First-principles data

Crystal	Space group	Method	Remark	Result
Eu2 Li1 O6 Ru1	P2₁/c	DFT-r2SCAN	-	average QTAIM atomic volume of Li 2.9 Å³; average QTAIM atomic volume of Eu 14.7 Å³; average QTAIM atomic volume of Ru 9.4 Å³; average QTAIM atomic volume of O 12.4 Å³
Ba1 H2 O4 Sn2	P2₁/m	r2SCAN+rVV10 shifted to the HSE06 gap	-	refractive index in the long-wavelength limit 2.08; high-frequency dielectric constant 4.34; real refractive index (589 nm) 2.22; long-wavelength refractive-index anisotropy 0.189; birefringence Δn at 589 nm 0.304; Abbe number (ν_d) 9.3
Lu1 Na1 O2	R-3m	r2SCAN shifted to the HSE06 gap	-	refractive index in the long-wavelength limit 1.83; high-frequency dielectric constant 3.35; real refractive index (589 nm) 1.86; long-wavelength refractive-index anisotropy 0.088; birefringence Δn at 589 nm 0.094; Abbe number (ν_d) 44
S8 Y7	Fm-3m	DFT-r2SCAN	-	small-sphere absorption in water over the 400–700 nm range 40 μm²/μm³; small-sphere absorption in water over the 700–1350 nm range 12 μm²/μm³
Ag1 F3	Im-3	DFT-HSE06	-	theoretical minimum direct energy gap 2.32 eV
Ir2 Re1	Cmcm	DFT-r2SCAN	-	density of states at the Fermi level 0.51 per eV per atom
CaAg2Au9	R-3m	DFT-r2SCAN	-	⟨q_Bader⟩(Ca) 1.54 e; ⟨q_Bader⟩(Ag) 0.27 e; ⟨q_Bader⟩(Au) -0.23 e
Fe1 H5 Pa1	Immm	DFT-HSE06	-	largest sphere-integrated Fe moment magnitude 0.86 μ_B; largest sphere-integrated Pa moment magnitude 0.72 μ_B
Sc1 Zn3	P6₃/mmc	DFT-r2SCAN	-	real part of the relative permittivity at 633 nm -9.6; absorptive part ε_2 of the complex permittivity for 633 nm light 16
V2O3	P-1	r2SCAN+U	-	electron band mass 6.70 m₀
Ag1 Cu1 Y2	P4/mmm	DFT-r2SCAN	-	energy width ΔE of the hyperbolic window 0.00 eV; average imaginary part of the interband relative permittivity (800–2500 nm) 32
LaRhSe	P3m1	DFT-r2SCAN	metallic, and in good metals electrons carry most of the heat	B/G ratio 3.41; longitudinal wave speed c_L 4.28 km/s; shear-wave speed c_s 1.96 km/s; average elastic wave velocity v_m 2.21 km/s; Debye temperature θ_D 237 K; minimum lattice thermal conductivity 0.59 W/(m·K)